Computed values

Crystal; Symmetry; System; Theory; Remark; Result
amorphous HfO₂ with 6.7 OH/nm²; -; inhibitor layer of butylamine (bound by BuNH2 + OH* → C4H10N* + H2O), 1.19 nm² cell, 0.8 molecules per nm²; r2SCAN+rVV10; one patch of a glass that a learned potential made; "highest occupied level of the slab (relative to vacuum) -5.65 eV; lowest unoccupied level of the slab (relative to vacuum) -1.36 eV"
Ca+V co-substituted AlN in the zinc blende structure (cation site fractions: Ca 16.7%, V 8.33%); -; stress-free, one quasi-random Al36Ca8V4N48 cell; r2SCAN+rVV10; -; "mean Bader charge of Al 2.48 e; mean Bader charge of V 1.96 e; mean Bader charge of Ca 1.42 e; mean Bader charge of N -2.26 e"
uncovered (110) face of tungsten; -; "surface W atom (bonded to 10 W, and to N of the adsorbate; 0.1 Å above the adsorbate-free surface's top heavy atom) beside intact adsorbed pyridine, coverage 0.88 per nm²"; RPBE ΔSCF on r2SCAN+rVV10 geometries; its lab check passed, but had no case like this; "core-level W 4f7/2 binding energy (from the Fermi level, calibrated to one measured line) 31.44 eV; core-level W 4f7/2 binding-energy shift (relative to the substrate's own line) 0.05 eV"
F at the Σ13 (31-40)[0001] symmetric tilt grain boundary in hcp Ru; -; most stable interstitial site, one solute atom per 0.83 nm²; DFT-r2SCAN; this method missed its lab check; segregation energy from a substitutional site in bulk Ru (negative if bound) -1.72 eV
diamond cubic silicon; Fd3̄m, #227; Clᵢ center, in its lowest form at each charge; DFT-r2SCAN; -; "lowest principal value of the elastic dipole (positive if it expands the crystal) (charge +1, Fermi level at the valence band top) 5.0 eV; middle principal value of the elastic dipole (positive if it expands the crystal) (charge +1, Fermi level at the valence band top) 6.4 eV; highest principal value of the elastic dipole (positive if it expands the crystal) (charge +1, Fermi level at the valence band top) 26.9 eV"
fluorosilicate glass (SiOF) with 7% F (modelled as Si36F8O68); -; one HCl molecule, at one cell's lowest site, centred 3.05 Å from the nearest atom of the undisturbed glass, closest contact H to O 2.02 Å; PBE0-D3(BJ) on r2SCAN+rVV10 geometries; "not checked against measurements; the glass is a bond-switching model"; solution energy (from the free gas, negative if bound) -0.37 eV
the asymmetric 52° grain boundary (-8 -3 1)/(4 1 1) in θ-CuAl2; -; -; PBEsol + Landauer transport; the same calculation in r2SCAN missed its lab check on pure metals' clean boundaries; "specific resistance 1.00 fΩ m²; mean electron reflection probability (incident from the (-8 -3 1) grain) 48.7 %; mean electron reflection probability (incident from the (4 1 1) grain) 49.4 %; Landauer conductance per area 0.4906 ×10¹⁵ S/m²"
a-SiCN:H (39 at.% H, Si₃₆N₂₂C₂₈H₅₄); -; reaction Si-H + H2 → Si-H + H2 of one molecule with one Si-H bond, at one 1.48 Å bond picked as typical, with the attacked Si bonded to 1 H, 1 N and 2 C, and the leaving H to 1 Si; r2SCAN+rVV10; the glass is a bond-switching model; "calculated gap of the cell at Γ (before the molecule comes) 3.89 eV; calculated gap of the cell at Γ (with the molecule beside it, before it reacts) 3.92 eV; calculated gap of the cell at Γ (at the transition state) 3.77 eV; calculated gap of the cell at Γ (in the product) 3.89 eV"
the gas-phase reaction B(allyl)Cl2 → BCl2 + allyl; -; -; PBE0-D3(BJ); -; "shortest B-C distance to the leaving ligand in the reactant 1.562 Å; longest B-C distance to the leaving ligand in the reactant 3.657 Å; total Wiberg-Mayer bond order to the leaving ligand 1.03; relaxed force constant of the bond that breaks 370 N/m; Bader charge on the leaving ligand in the reactant -0.60 e; electronic dissociation energy to unrelaxed fragments 452 kJ/mol"
missing W atom next to an adsorbed H atom in unsupported monolayer 2H-WSe₂; -; -; r2SCAN+rVV10; -; most stable charge with Fermi level in mid gap 0.00 e
5-layer stack of MoS2 in AbA CaC BcB CaC AcA stacking; -; sites lettered from the bottom, anions in capitals; optB86b-vdW; not checked against measurements; "spacing between the facing atomic planes of layers 1 and 2 (from the bottom) 3.035 Å; spacing between the facing atomic planes of layers 2 and 3 (from the bottom) 3.035 Å; spacing between the facing atomic planes of layers 3 and 4 (from the bottom) 3.035 Å; spacing between the facing atomic planes of layers 4 and 5 (from the bottom) 3.059 Å"
tantalum nitride; P6̄m2, #187; WC-type structure, in tension along [10-11], other stresses relaxed; DFT-r2SCAN; -; "distance between the Ta-N neighbours that the load stretches most (at 0% tensile strain) 2.226 Å; distance between the Ta-N neighbours that the load stretches most (at 1% tensile strain) 2.247 Å; distance between the Ta-N neighbours that the load stretches most (at 2.5% tensile strain) 2.280 Å; distance between the Ta-N neighbours that the load stretches most (at 5% tensile strain) 2.342 Å; distance between the Ta-N neighbours that the load stretches most (at 7.5% tensile strain) 2.420 Å; distance between the Ta-N neighbours that the load stretches most (at 10% tensile strain) 2.510 Å"
fcc Al Σ5(210)[001] symmetric tilt grain boundary with substitutional Bi; -; one Bi atom per 0.18 nm² of boundary, pulled along its normal at 0 K with the lateral lattice held, 32-site bicrystal 4.0 Å across at its narrowest with boundaries 15 Å apart, strain counted from the clean bicrystal's length, tension positive; RPBE; not fully relaxed; "normal stress (at 16.5% strain) 3.4 GPa; normal stress (at 18% strain) 3.4 GPa"
4H-silicon carbide; -; (F_C + Va_C) complex, 4H polytype, charge +1, on the C site with 4 Si at 1.89 Å and the C site with 4 Si at 1.88 to 1.90 Å, atom: C with 4 Si at 1.89 to 1.96 Å, 2.9 Å from the defect; HSE06 ΔSCF on r2SCAN geometries; such values missed their lab check; "core-level C 1s binding-energy shift (relative to the same site in the perfect crystal) 0.59 eV; core-level C 1s binding-energy shift (relative to the mean over C's sites in the perfect crystal) 0.62 eV"
the reaction SiHCl2* → SiHCl* + Cl* on Si-terminated hexagonal MoSi2(10-11); -; -; rev-vdW-DF2; not checked against measurements; reaction energy (each species adsorbed separately) -0.72 eV
Hf₀.₅Zr₀.₅O₂ (polar orthorhombic, No. 29) doped with Gd and Ta on 3.12% and 3.12% of the cation sites respectively; -; stress-free, one quasi-random Hf15Zr15GdTaO64 cell, single domain, axis 1 the long one and 3 along the polarization as counted from fluorite; DFT (LDA); not checked against measurements; "elastic constant C44 90 GPa; elastic constant C55 96 GPa; elastic constant C66 135 GPa"
Ne–S pair (neutral atoms, isolated); -; lowest electronic state found, relative to the separate atoms; scalar-relativistic CCSD(T); not checked against measurements; "interaction energy (0.8 Å apart) 87.23 eV; interaction energy (0.9 Å apart) 52.32 eV; interaction energy (1 Å apart) 32.33 eV; interaction energy (1.1 Å apart) 20.57 eV; interaction energy (1.2 Å apart) 13.47 eV; interaction energy (1.3 Å apart) 9.094 eV"
aqueous conversion of [Hf(C2H4NO2)(OH)4]⁻ (distorted octahedral, singlet, ligand bound by 1 amine N and 1 carboxyl O) to [Hf(C2H4NO2)(OH)4(H2O)]⁻ (octahedral, singlet, ligand bound by 1 carboxyl O); -; "balanced by liquid water; ligand, in any protonation state: glycinate"; ωB97M-V/SMD//B3LYP-D4 with no outer waters; not checked against measurements; standard Gibbs energy change at 25 °C 26.6 kJ/mol
CaF₂ (111); -; reaction CaCl2* → Ca vacancy + CaCl2(g) at a top Ca atom (originally bonded to 7 F), 1.52 nm² cell; rev-vdW-DF2//r2SCAN+rVV10; not checked against measurements; desorption energy of the etch product 5.80 eV
cubic zinc-blende GaN with 50% of the cations substituted by Lu; -; stress-free, one quasi-random Ga24Lu24N48 cell; HSE06 on r2SCAN+rVV10 geometries; this method missed its lab check; calculated band gap (counting any defect levels) 3.1 eV
LiTaO3; R3c; LiNbO3-type structure, in tension along [2-1-13], other stresses relaxed; DFT-r2SCAN; -; lowest phonon frequency (of the zone-centre optical modes, negative if imaginary, at 7.5% tensile strain) 3.99 THz
bare Ir(111); -; N atom (bonded to N, and to Ir of the surface) of intact adsorbed N2O, coverage 0.98 per nm²; r2SCAN ΔSCF on r2SCAN+rVV10 geometries; at best metastable, as a reacted form is lower; core-level N 1s binding energy (from the Fermi level, calibrated to one measured line) 397.38 eV
Cl occupying the oxygen site in underdense a-InGaZnO₄ (ρ = 5.24 g cm⁻³); -; at an O site originally bonded to Ga at 1.84 Å, Ga at 1.84 Å, Zn at 2.04 Å; HISS; "a learned potential made the glass; not checked against measurements; one site in one model"; "reaction energy of filling the O vacancy (negative if favourable) (from ½Cl2, charge 0 when empty and +1 when filled, Fermi level at the conduction band minimum) -1.43 eV; reaction energy of filling the O vacancy (negative if favourable) (from ½Cl2, charge +2 when empty and +1 when filled, Fermi level at the conduction band minimum) -2.91 eV"
(101) surface of α-cristobalite SiO₂ with 4.9 fluorine atoms per square nanometer; -; "etch step (*O)SiF3 + FNO(g) → *ONO + SiF4(g) (FNO breaking the last Si-O back bond; once the site has reacted with 2 HF), 1.63 nm² cell"; HSE06-D3(BJ)//r2SCAN+rVV10 with a ωB97M-V cluster correction; "r2SCAN+rVV10 missed its lab check on barriers; a lower path may exist"; "activation barrier (from the adsorbed state) 0.75 eV; transition-state energy (relative to the separated reactants) 0.33 eV; reverse barrier (from the adsorbed products) 0.50 eV"
clean mixed-dimer InP(001)-(2×4) surface; -; "reaction AsH2C(CH3)3(g) → AsHC(CH3)3* + H* (dissociative adsorption; AsHC(CH3)3 goes to the In atom and H to the P atom) at the two atoms of one dimer (bare In and bare P), 2.77 nm² cell"; rev-vdW-DF2//r2SCAN+rVV10; r2SCAN+rVV10 missed its lab check on barriers; "activation barrier (from the adsorbed state) 0.96 eV; transition-state energy (relative to the separated reactants) 0.22 eV; reverse barrier 1.21 eV; overall barrier (largest rise from any state to a later one) 0.96 eV"
amorphous Ta2O5 with 4.7 OH per nm²; -; "reaction MoCl5 → MoCl4* + Cl* at a full inhibitor layer of aniline (bound by aniline + OH* → C6H6N* + H2O; 3.9 per nm²), 1.27 nm² cell"; r2SCAN+rVV10; "not checked against measurements; from a constrained structure, not a true saddle; its electronic state is in doubt; one patch of a glass that a learned potential made; the adsorbed precursor is ionized, so this holds only at about one per cell; the constraint may raise the top; the slab has a lower form"; activation barrier (from the adsorbed state) 2.11 eV
gaseous GaBr3(SMe2)⁻; -; doublet, in loosely held pieces, anion of: tribromo(dimethyl sulfide)gallium; ωB97X-D3(BJ); -; zero-point energy 2.160 eV
oxygen vacancy with incorporated hydrogen near the interface between amorphous Al₂O₃ and the amorphous InGa₃Zn₂O₈ beneath it; -; 1.2 Å into the amorphous Al2O3 from interface 1; DFT-HSE06; one site in one model; "net spin moment (charge state 0) 1 μB; length of the H atom's shortest bond, to Al (charge state 0) 1.681 Å; intrinsic atomic orbital (IAO) charge of the H atom (charge state 0) -0.22 e; largest Hirshfeld spin of one atom, on Ga (charge state 0) 0.28 μB"
bare Mo(110); -; "reaction MoCp2H2 → C10H11Mo* + H* (by C-H scission; MoCp2H2 = bis(cyclopentadienyl)dihydridomolybdenum) at a full inhibitor layer of butanethiol (bound by BuSH → C4H9S* + ½ H2; 5.9 per nm²), less one molecule per cell,, 1.54 nm² cell"; r2SCAN+rVV10; the inhibitors move aside, over an unknown barrier; "reacting C-H distance at the transition state 1.39 Å; reacting H-Mo distance at the transition state 2.26 Å; reacting C-Mo distance at the transition state 3.67 Å"
scandium trialuminide; Pm3̄m, #221; unsupported 1.02-nm-thick nanosheet with (100) faces, made, 5 atomic layers, both faces Al-terminated, with 6 H atoms/nm² adsorbed in an ordered layer on the top face, 300 K, current along [010]; PBEsol on rescaled r2SCAN geometries; not checked against measurements; "ballistic conductance per width (Fermi level shifted by -0.2 eV) 6.18 G₀/nm; ballistic conductance per width (Fermi level shifted by -0.1 eV) 7.51 G₀/nm; ballistic conductance per width (Fermi level shifted by +0.1 eV) 7.46 G₀/nm; ballistic conductance per width (Fermi level shifted by +0.2 eV) 7.26 G₀/nm"
gaseous Zn(tmeda)(C4H7)2 (C4H7 has SMILES [CH-]=C(C)C); -; from the crystal with space group P21/c, 4 formula units per primitive cell; rev-vdW-DF2; -; "dipole moment 4.58 D; mean Zn-C bond length 1.960 Å; mean Zn-N bond length 2.374 Å"
a-Si:H with 10 at.% H (H₁₂Si₁₀₈ model); -; one H2 molecule, at one cell's bottleneck, in a ring of 12 Si atoms, centred 1.46 Å from the nearest atom of the undisturbed glass, closest contact H to H 1.70 Å; r2SCAN on r2SCAN+rVV10 geometries; "not checked against measurements; a learned potential made the glass; for the intact gas, which may also react with the glass"; "barrier to permeation (highest point of the easiest path through the glass, relative to the free gas) 1.11 eV; barrier to diffusion (highest point of the easiest path through the glass, relative to the lowest site) 0.99 eV"